tetragonal AuPd2Zr (space group I4/mmm, #139) by r²SCAN => formation energy -0.8 eV atom⁻¹